compound & space group & system & method & remark & result \\
\hline
orthorhombic Cr$_4$Fe$_2$AlGa & Pmmn & (010) biaxial strain, ε = -1% & DFT-r2SCAN & doubtful & energy relative to the unstrained cell 3.586 meV/atom \\
orthorhombic GaAlBi$_2$ & Pmm2 & (001) biaxial strain, ε = -1.5% & DFT-PBEsol & doubtful & energy relative to the unstrained cell 2.870 meV/atom \\
trigonal NbTiMoS$_6$ & P3m1 & (0001) biaxial strain, ε = -1% & rVV10 & - & energy relative to the unstrained cell 2.777 meV/atom; mean in-plane stress, positive in tension -2.314 GPa \\
monoclinic Cu$_4$ZnCdSn$_2$S$_8$ & C2 & +2% (001) biaxial strain, out-of-plane dimension fixed & PET-OMat-S (machine-learned potential) & - & energy relative to the unstrained cell 7.468 meV/atom; mean in-plane stress, positive in tension 2.735 GPa \\
trigonal HfCo$_2$NiSi$_5$ & P3m1 & uniaxially strained by +0.8% along [0001] & MACE-MPA-0 (machine-learned potential) & - & energy relative to the unstrained cell 0.491 meV/atom; uniaxial stress, positive in tension 1.383 GPa \\
tetragonal YPd$_5$Al$_4$ & P4/mmm & uniaxially strained by -1.5% along [100] & r²SCAN+SOC & doubtful: the k-mesh, or the interpolation on it, may be too coarse & energy relative to the unstrained cell 1.422 meV/atom; uniaxial stress, positive in tension -1.938 GPa \\
monoclinic CoPdNi$_4$ & C2/m & uniaxially strained by -3% along [100] & PET-OMat-S (machine-learned potential) & - & energy relative to the unstrained cell 4.440 meV/atom; uniaxial stress, positive in tension -3.898 GPa \\
36H-SiC & P3m1 & (0001) biaxial strain, ε = -2.25% & DFT-HSE06 & - & energy relative to the unstrained cell 21.54 meV/atom; mean in-plane stress, positive in tension -15.56 GPa \\
K2NiF4-type Ca$_2$GeO$_4$ & - & uniaxially strained by +1.5% along [110] & TPSS & - & energy relative to the unstrained cell 1.520 meV/atom; uniaxial stress, positive in tension 2.962 GPa \\
trigonal InGa$_2$Al$_3$As$_6$ & P3m1 & uniaxially strained by +0.8% along [11-20] & MACE-MPA-0+D3(BJ) (machine-learned potential) & - & energy relative to the unstrained cell 0.402 meV/atom; uniaxial stress, positive in tension 0.674 GPa \\
monoclinic GaBiS & C2/m & (100) biaxial strain, ε = +1% & rev-vdW-DF2 & - & energy relative to the unstrained cell 0.662 meV/atom; mean in-plane stress, positive in tension 0.464 GPa \\
CaZnSiGeN4 & I-4 & -1% biaxial strain in the (001) plane & DFT-PBEsol & - & energy relative to the unstrained cell 0.832 meV/atom; mean in-plane stress, positive in tension -1.101 GPa \\
cubic HfSiO$_4$ & F-43m & uniaxially strained by -2.4% along [110] & MACE-MPA-0 (machine-learned potential) & - & energy relative to the unstrained cell 2.470 meV/atom; uniaxial stress, positive in tension -1.367 GPa \\
rhombohedral Tl$_6$WO$_{12}$ & R-3 & +2.25% shear deformation between [11-20] and [0001] & PET-OMat-S (machine-learned potential) & - & energy relative to the unstrained cell 0.920 meV/atom; shear stress 0.912 GPa \\
MnCo3Al2 & P-3m1 & +3% uniaxial strain along [0001], other dimensions held & DFT-PBEsol & doubtful & energy relative to the unstrained cell 11.79 meV/atom \\
monoclinic Ag$_5$Te$_2$Se & C2/c & (001) biaxial strain, ε = -2.4% & DFT-PBEsol & - & energy relative to the unstrained cell 6.496 meV/atom; mean in-plane stress, positive in tension -1.768 GPa \\
orthorhombic Ti$_5$Nb & Amm2 & under uniaxial strain of -3% in the [001] direction, other dimensions fixed & SevenNet-0 (machine-learned potential) & doubtful & energy relative to the unstrained cell 6.327 meV/atom; uniaxial stress, positive in tension -3.961 GPa \\
orthorhombic TiTaCo$_2$Al$_4$ & Pmm2 & +1.5% (010) biaxial strain, out-of-plane dimension fixed & PET-OMat-S (machine-learned potential) & - & energy relative to the unstrained cell 6.103 meV/atom; mean in-plane stress, positive in tension 4.359 GPa \\
tetragonal LiO$_2$Br & P4$_2$/ncm & (001) biaxial strain, ε = -1.2% & MACE-MPA-0+D3(BJ) (machine-learned potential) & - & energy relative to the unstrained cell 0.698 meV/atom; mean in-plane stress, positive in tension -0.697 GPa \\
rhombohedral Sn$_7$S$_2$Se$_2$Te$_3$ & R-3m & (0001) biaxial strain, ε = +1.2% & SG4 & - & energy relative to the unstrained cell 1.695 meV/atom; mean in-plane stress, positive in tension 0.858 GPa \\
β-quartz SiO$_2$ & - & uniaxially strained by +0.8% along [0001] & DFT (LDA) & - & energy relative to the unstrained cell 0.238 meV/atom; uniaxial stress, positive in tension 0.788 GPa \\
Na3GaI4 & I4/mmm & +1.5% uniaxial strain along [110] & DFT-PBEsol & - & energy relative to the unstrained cell 0.386 meV/atom; uniaxial stress, positive in tension 0.277 GPa \\
monoclinic Co$_2$Ru$_4$Ni$_6$Cu$_3$ & C2/m & uniaxially strained by -2.25% along [010] & HSE12 & doubtful & energy relative to the unstrained cell 2.726 meV/atom; uniaxial stress, positive in tension -3.890 GPa \\
tetragonal Sc$_6$Ru$_4$FeCo & P4/mmm & uniaxially strained by +2% along [100] & DFT-PBEsol & doubtful & energy relative to the unstrained cell 3.475 meV/atom \\